crystal	symmetry	system	experimental value	functional	result
TiSe	Pnma	-	-	PBE	density of states within about 0.4 eV of the Fermi energy 0.619 states/eV per atom
TaSi5C6	P3m1, No. 156	point defect N_C (site 3 of 6), site fraction 1/24	-	r2SCAN	density of states within about 0.4 eV of the Fermi energy 0.166 states/eV per atom
GeSi8C3	P3m1, No. 156	point defect S_C (site 3 of 3), site fraction 1/9	-	GFN1-xTB (tight binding)	density of states within about 0.4 eV of the Fermi energy 0.170 states/eV per atom
NbCrN	P4/nmm	-	-	PBEsol	density of states within about 0.4 eV of the Fermi energy 0.393 states/eV per atom
D023 ZrAl3	I4/mmm	Zn substituting for Al (site 2 of 3), 3.33% Zn	-	r2SCAN	density of states within about 0.4 eV of the Fermi energy 0.258 states/eV per atom
VTi2CN2	P3m1, No. 156	-	-	PBE	density of states within about 0.4 eV of the Fermi energy 0.446 states/eV per atom
Mo3WN4	P3m1, No. 156	point defect O_N (site 8 of 8), doped with 12.5% oxygen	-	LDA	density of states within about 0.4 eV of the Fermi energy 0.450 states/eV per atom
NbRuO4	Cmmm, No. 65	-	-	WC	density of states within about 0.4 eV of the Fermi energy 0.653 states/eV per atom
CuTiSb	P6_3/mmc, No. 194	point defect Hf_Ti, site fraction 1/12	-	vdW-DF-cx	density of states within about 0.4 eV of the Fermi energy 0.940 states/eV per atom
InAl2B3Sb6	Cm, No. 8	-	-	PBEsol	density of states within about 0.4 eV of the Fermi energy 0.143 states/eV per atom
NiCo2Fe3	P4/mmm, No. 123	point defect Fe_Co^0, supercell size: 24 atoms	-	LDA	density of states within about 0.4 eV of the Fermi energy 1.194 states/eV per atom; spin polarization around the Fermi energy -50.54 %; net magnetic moment of the simulation cell (spin only) 47.24 μ_B; maximum local spin moment 2.536 μ_B
tetragonal molybdenum dioxide	-	-	-	PBE	density of states within about 0.4 eV of the Fermi energy 0.420 states/eV per atom; spin polarization around the Fermi energy 54.80 %; maximum local spin moment 1.810 μ_B
Hf6C5	C2/m, No. 12	point defect H_i^0, supercell size: 33 atoms	-	LDA	density of states within about 0.4 eV of the Fermi energy 0.242 states/eV per atom
Ti2SeS	Pmm2, No. 25	+1.2% biaxial epitaxial strain on (010), i.e. {11-20} referred to the hexagonal parent cell	-	LDA	density of states within about 0.4 eV of the Fermi energy 0.360 states/eV per atom
Ni6CoMn	P4/mmm, No. 123	-	-	r2SCAN	density of states within about 0.4 eV of the Fermi energy 0.845 states/eV per atom; spin polarization around the Fermi energy -63.45 %; maximum local spin moment 3.625 μ_B
body-centered cubic tantalum	-	-	plasma energy = 6.2 eV	rev-vdW-DF2	density of states within about 0.4 eV of the Fermi energy 1.298 states/eV per atom; polarization-averaged intraband plasma energy 8.964 eV; product of resistivity and electron mean free path, averaged over directions 4.177 10⁻¹⁶ Ω m²